## Sc7Ru2Te2 in Imm2
Boltzmann equation in r2SCAN results
ratio of coherence conductivity κ_c to total lattice thermal conductivity κ_L at room temperature (BTE with the r2SCAN functional): 9.10 %
mean relative phonon linewidth at room temperature (BTE, r2SCAN): 2.07 %

## CaZnO2 in Pnma
r2SCAN results
crystal density: 4.80 g/cm3
decomposition energy ΔE_d (compound minus competing phases): 34 meV per atom
cohesive energy: 4.70 eV atom⁻¹

## KNbO2(SeO4)·H2O in P2_1/c
r2SCAN results
Debye velocity v_D: 2.49 km s⁻¹
maximum speed of sound in any direction: 4.84 km s⁻¹
minimum acoustic velocity v_min over all propagation directions: 1.82 km s⁻¹
polycrystalline acoustic impedance: 13.8 MRayl
Cahill–Watson–Pohl κ_L,min at room temperature: 0.79 W/mK

## Bi2Te2Se in R-3m, temperature: 600, bands: hse06
Boltzmann transport at a constant relaxation time (r2SCAN's bands fitted to HSE06's, with spin-orbit coupling) results
Seebeck coefficient α (no doping, 600 K): 85 μV K⁻¹